Calculated properties

We ran DFT-PBE on RhIr [No. 123] (-2.25% biaxial strain in (001), no Poisson relaxation) and found that its ⟨d_NN⟩ is 2.658 Å, its d_min(Ir–first shell) is 2.658 Å and its maximum first-shell bond length around iridium is 2.693 Å.
We ran DFT-PBEsol on a sheet of TiTe2 and found that its ⟨d_NN⟩ is 2.743 Å, its thickness excluding van der Waals radii is 3.507 Å, its unit-cell parameter a is 3.653 Å and its mean bond length between the Te site and its 3 nearest neighbours is 2.743 Å.
When ZrWTi2N4 [P-3m1] (+4.5% shear strain between [1-100] and [11-20]) is calculated with DFT-PBEsol, the ⟨d_NN⟩ is 2.146 Å, the d_min(W–first shell) is 2.188 Å and the maximum first-shell bond length around tungsten is 2.197 Å.
When 2H-tungsten ditelluride (uniaxial [1-100] strain of +1.5%, laterally clamped) is calculated with rVV10, the ⟨d_NN⟩ is 2.770 Å, the d_min(Te–first shell) is 2.770 Å and the maximum first-shell bond length around tellurium is 2.781 Å.
We ran DFT (r2SCAN) on GeSc2Se2Te2 [I-4m2] (+1.6% biaxial strain in the (001) plane, other dimensions held) and found that its ⟨d_NN⟩ is 2.804 Å, its d_min(Te–first shell) is 2.846 Å and its maximum first-shell bond length around tellurium is 2.944 Å.
When Y₂Tl₂S₃O [No. 6] (+2% biaxial strain in (001), no Poisson relaxation) is calculated with DFT-PBEsol, the ⟨d_NN⟩ is 2.616 Å, the d_min(Y–first shell) is 2.179 Å and the maximum first-shell bond length around yttrium is 2.262 Å.
When ordered W₀.₅Mo₀.₅PBr [No. 187] (at the lattice parameters of WMoP₂Cl₂) is calculated with PBE+D3(BJ), the ⟨d_NN⟩ is 2.540 Å and the mean bond length between the Br site and its 3 nearest neighbours is 2.633 Å.
When a 2D form of ordered GeS₀.₅Se₀.₅ (strained +4% along both in-plane axes) is calculated with DFT-PBEsol, the ⟨d_NN⟩ is 2.432 Å, the thickness excluding van der Waals radii is 2.458 Å, the d_min(Ge–first shell) is 2.361 Å and the maximum first-shell bond length around germanium is 2.670 Å.
We ran DFT-PBE on TiScO₃ [No. 167] (at the lattice parameters of ScLuO₃) and found that its ⟨d_NN⟩ is 2.091 Å and its mean bond length between the Ti site and its 6 nearest neighbours is 2.168 Å.
When VMoCo₂As₄ [No. 187] (at the lattice parameters of Co₂MoVP₄) is calculated with DFT (LDA), the ⟨d_NN⟩ is 2.267 Å and the mean bond length between the As site and its 6 nearest neighbours is 2.317 Å.
When Al₂PtRh [No. 123] (-2.25% biaxial strain in (001), no Poisson relaxation) is calculated with DFT-PBEsol, the ⟨d_NN⟩ is 2.564 Å, the d_min(Pt–first shell) is 2.597 Å and the maximum first-shell bond length around platinum is 3.020 Å.
We ran DFT-PBEsol on AlLuSc₂O₆ [No. 187] (uniaxial [0001] strain of +3%, laterally clamped) and found that its ⟨d_NN⟩ is 2.025 Å, its d_min(Al–first shell) is 1.840 Å and its maximum first-shell bond length around aluminum is 1.976 Å.
When Ge₂N₂O [No. 36] (+3% biaxial strain in (001), no Poisson relaxation) is calculated with DFT-PBE, the ⟨d_NN⟩ is 1.828 Å, the d_min(Ge–first shell) is 1.808 Å and the maximum first-shell bond length around germanium is 1.881 Å.
When ordered PdNiGe₀.₅Si₀.₅ [No. 174] (shear strain of +3.6% between the [0001] and [1-100] directions) is calculated with DFT-PBE, the ⟨d_NN⟩ is 2.392 Å, the d_min(Ge–first shell) is 2.387 Å and the maximum first-shell bond length around germanium is 2.726 Å.
When ordered KCl₀.₅Br₀.₅ [No. 166] (+1% biaxial strain in (0001), no Poisson relaxation) is calculated with DFT (r2SCAN), the ⟨d_NN⟩ is 3.221 Å, the d_min(K–first shell) is 3.195 Å and the maximum first-shell bond length around potassium is 3.297 Å.
We ran DFT-PBEsol on a 2D form of SnTiS₄ and found that its ⟨d_NN⟩ is 2.459 Å, its thickness excluding van der Waals radii is 2.903 Å, its unit-cell parameter a is 3.493 Å, its cell length b is 6.204 Å and its mean bond length between the S site and its 3 nearest neighbours is 2.496 Å.
When Ir3Si [Pm-3m] (on the lattice of Ni3Si) is calculated with DFT-PBE, the ⟨d_NN⟩ is 2.479 Å and the mean bond length between the Ir site and its 12 nearest neighbours is 2.479 Å.
When sodium chloride (uniaxial [111] strain of +3%, laterally clamped) is calculated with DFT-PBEsol, the ⟨d_NN⟩ is 2.825 Å, the d_min(Cl–first shell) is 2.825 Å and the maximum first-shell bond length around chlorine is 2.825 Å.
When RhCuAl2 [P4mm] (+2% biaxial strain in the (001) plane, other dimensions held) is calculated with DFT-PBE, the ⟨d_NN⟩ is 2.571 Å, the d_min(Cu–first shell) is 2.573 Å and the maximum first-shell bond length around copper is 2.832 Å.
When ordered ZrS₁.₂₅Se₀.₇₅ [No. 8] (at the lattice parameters of Sn₄S₅Se₃) is calculated with DFT-PBEsol, the ⟨d_NN⟩ is 2.588 Å and the mean bond length between the Zr site and its 6 nearest neighbours is 2.608 Å.
We ran DFT-PBE on ordered Hg₀.₅Cd₀.₅Se₀.₅Te₀.₅ [No. 160] (at the lattice parameters of HgZnSeTe) and found that its ⟨d_NN⟩ is 2.657 Å and its mean bond length between the Cd site and its 4 nearest neighbours is 2.671 Å.
When ruthenium (+3% biaxial strain in (10-10), no Poisson relaxation) is calculated with DFT-PBE, the ⟨d_NN⟩ is 2.720 Å, the d_min(Ru–first shell) is 2.720 Å and the maximum first-shell bond length around ruthenium is 2.801 Å.
We ran DFT-PBE on a 2D form of indium monoselenide (strained -0.5% along both in-plane axes) and found that its ⟨d_NN⟩ is 2.670 Å, its thickness excluding van der Waals radii is 5.396 Å, its d_min(Se–first shell) is 2.670 Å and its maximum first-shell bond length around selenium is 2.670 Å.
We ran DFT-PBEsol on MnFe2Ni3 [P2/m] (-2.25% biaxial strain in the (001) plane, other dimensions held) and found that its ⟨d_NN⟩ is 2.407 Å, its d_min(Mn–first shell) is 2.407 Å and its maximum first-shell bond length around manganese is 2.462 Å.
When SnTi₂BaS₆ [No. 123] (at the lattice parameters of PbTi₂SnS₆) is calculated with DFT-PBE, the ⟨d_NN⟩ is 2.566 Å and the mean bond length between the Ba site and its 12 nearest neighbours is 3.409 Å.
When ordered InSe₀.₂₅S₀.₇₅ [No. 164] (+2% biaxial strain in (0001), no Poisson relaxation) is calculated with r²SCAN+D3(BJ), the ⟨d_NN⟩ is 2.573 Å, the d_min(S–first shell) is 2.551 Å and the maximum first-shell bond length around sulfur is 2.551 Å.
We ran DFT-PBE on NiCuBaSb₂ [No. 119] (at the lattice parameters of BaCuNiAs₂) and found that its ⟨d_NN⟩ is 2.679 Å and its mean bond length between the Sb site and its 4 nearest neighbours is 2.506 Å.
We ran DFT-PBE on MgMnSSe [Pmm2] (on the lattice of MgZnSSe) and found that its ⟨d_NN⟩ is 2.440 Å and its mean bond length between the Mn site and its 4 nearest neighbours is 2.457 Å.
We ran DFT-PBE on a 2D form of copper(I) sulfate and found that its ⟨d_NN⟩ is 1.601 Å, its thickness excluding van der Waals radii is 1.787 Å, its cell length b is 10.67 Å and its mean bond length between the Cu site and its 2 nearest neighbours is 1.861 Å.
When gold dioxide [No. 227] is calculated with DFT-PBE (remark: doubtful), the ⟨d_NN⟩ is 2.141 Å, the unit-cell parameter a is 9.365 Å and the mean bond length between the Au site and its 6 nearest neighbours is 2.141 Å.
We ran DFT-PBE on a 2D form of Sn₂HfTe₃S₂Se (strained +1% along both in-plane axes) and found that its ⟨d_NN⟩ is 2.690 Å, its thickness excluding van der Waals radii is 3.522 Å, its d_min(Sn–first shell) is 2.601 Å and its maximum first-shell bond length around tin is 3.140 Å.
When gold is calculated with DFT-PBE (remark: doubtful), the ⟨d_NN⟩ is 2.938 Å and the mean bond length between the Au site and its 12 nearest neighbours is 2.938 Å.